{"formula": "FeV2NbTi2", "sg": "C2/m", "xc": "PET-OMat-S (machine-learned potential)", "polycrystalline transverse sound velocity [km/s]": 2.929, "θD from elastic constants [K]": 395.2}
{"formula": "ZnCdRbCsF6", "sg": "F-43m", "xc": "GAM", "polycrystalline transverse sound velocity [km/s]": 2.371, "θD from elastic constants [K]": 306.6}
{"formula": "CoFe5Te6", "sg": "R-3", "xc": "PET-OMat-S (machine-learned potential)", "polycrystalline transverse sound velocity [km/s]": 1.919, "θD from elastic constants [K]": 235.9}
{"formula": "ZnPd2Ti3", "sg": "P4mm", "xc": "DFT-PBEsol", "polycrystalline transverse sound velocity [km/s]": 2.464, "θD from elastic constants [K]": 334.0}
{"formula": "Cd2Mg2STe3", "sg": "Cm", "xc": "DFT-PBEsol", "polycrystalline transverse sound velocity [km/s]": 1.716, "θD from elastic constants [K]": 183.1}
{"formula": "Mn3CrHf2", "sg": "R-3m", "xc": "DFT-PBEsol", "polycrystalline transverse sound velocity [km/s]": 2.420, "θD from elastic constants [K]": 337.7}
{"formula": "SnAlAgTe3S", "sg": "P1", "xc": "MACE-MPA-0+D3(BJ) (machine-learned potential)", "polycrystalline transverse sound velocity [km/s]": 1.550, "θD from elastic constants [K]": 166.2}
{"formula": "HgCd2S2Se", "sg": "P1", "xc": "PET-OMat-S+D3(BJ) (machine-learned potential)", "polycrystalline transverse sound velocity [km/s]": 1.668, "θD from elastic constants [K]": 194.9}
{"formula": "AlBN2", "sg": "Pmn2_1", "xc": "DFT-PBEsol", "polycrystalline transverse sound velocity [km/s]": 6.984, "θD from elastic constants [K]": 1152}
{"formula": "CdMgCs2AsP", "sg": "I2_12_12_1", "xc": "PET-MAD-S 1.6 (machine-learned potential)", "polycrystalline transverse sound velocity [km/s]": 1.898, "θD from elastic constants [K]": 200.0}
{"formula": "GeSi5C6", "sg": "C222", "xc": "DFT (r2SCAN)", "polycrystalline transverse sound velocity [km/s]": 7.253, "θD from elastic constants [K]": 1081}
{"formula": "Ag2H6P2IBr", "sg": "Pm", "xc": "DFT-PBEsol", "polycrystalline transverse sound velocity [km/s]": 1.042, "θD from elastic constants [K]": 134.2}
{"formula": "SnRaLiNaSe4", "sg": "I-4", "xc": "PET-MAD-S 1.6 (machine-learned potential)", "polycrystalline transverse sound velocity [km/s]": 1.699, "θD from elastic constants [K]": 182.0}
{"formula": "Mg4S5O3", "sg": "R3", "xc": "MACE-MPA-0+D3(BJ) (machine-learned potential)", "polycrystalline transverse sound velocity [km/s]": 3.342, "θD from elastic constants [K]": 453.4}
{"formula": "Al4Ag3CuMg4", "sg": "P2/m", "xc": "SevenNet-0 (machine-learned potential)", "polycrystalline transverse sound velocity [km/s]": 2.163, "θD from elastic constants [K]": 277.2}
{"formula": "B3AlN3As", "sg": "Cm", "xc": "DFT-PBEsol", "polycrystalline transverse sound velocity [km/s]": 6.051, "θD from elastic constants [K]": 968.6}
{"formula": "Al4S2Te3Se", "sg": "P1", "xc": "DFT-PBEsol", "polycrystalline transverse sound velocity [km/s]": 2.125, "θD from elastic constants [K]": 232.7}
{"formula": "ordered TaSi0.5Ge0.5", "sg": "P2/m", "xc": "hybrid DFT (HSE06)", "polycrystalline transverse sound velocity [km/s]": 2.811, "θD from elastic constants [K]": 369.1}
{"formula": "TlNa2KBr2Cl2", "sg": "P2/m", "xc": "DFT-PBEsol", "polycrystalline transverse sound velocity [km/s]": 1.614, "θD from elastic constants [K]": 175.6}
{"formula": "Y3ZrCo6Al2", "sg": "R3m", "xc": "PET-OMat-S (machine-learned potential)", "polycrystalline transverse sound velocity [km/s]": 2.594, "θD from elastic constants [K]": 346.7}
{"formula": "Zn3MnO4", "sg": "P-43m", "xc": "PET-OMat-S (machine-learned potential)", "polycrystalline transverse sound velocity [km/s]": 2.668, "θD from elastic constants [K]": 382.6}
{"formula": "Sr2PbSiCl2", "sg": "C2/c", "xc": "DFT-PBEsol", "remark": "doubtful: it relaxed to a cell whose proportions differ from the given one's by over 8%", "polycrystalline transverse sound velocity [km/s]": 1.267, "θD from elastic constants [K]": 136.5}
{"formula": "TiAg3LiSeS3", "sg": "R3m", "xc": "DFT-PBEsol", "polycrystalline transverse sound velocity [km/s]": 1.798, "θD from elastic constants [K]": 212.4}
{"formula": "Mg2Rb2H4ClF", "sg": "I4/mmm", "xc": "DFT-PBEsol", "polycrystalline transverse sound velocity [km/s]": 3.071, "θD from elastic constants [K]": 403.3}